DFT results

Calculations on pseudomorphic V/Ni(100) with rev-vdW-DF2 (remark: the same calculation in r2SCAN+rVV10 missed its lab check on wetting; the program warned about an electronic state) yield an energy released per atom on forming the first monolayer from free gas-phase atoms (positive if exothermic) of 5.47 eV.
With rev-vdW-DF2, we obtain for pseudomorphic Pt/Zn(0001) (remark: the same calculation in r2SCAN+rVV10 missed its lab check on wetting; the program warned about an electronic state) an energy released per atom on forming the first monolayer from free gas-phase atoms (positive if exothermic) of 5.85 eV.
Calculations on pseudomorphic Nb/Au(100) with DFT-PBEsol (remark: the same calculation in r2SCAN+rVV10 missed its lab check on wetting; the program warned about an electronic state) yield an energy released per atom on forming the first monolayer from free gas-phase atoms (positive if exothermic) of 6.89 eV.
Calculations on pseudomorphic Co on Zn(0001) with r2SCAN+rVV10 (remark: this method missed its lab check on wetting) yield an energy released per atom on forming the first monolayer from free gas-phase atoms (positive if exothermic) of 4.00 eV and an energy cost per atom of placing the first monolayer in the second layer, with the substrate's top layer above it of -0.66 eV.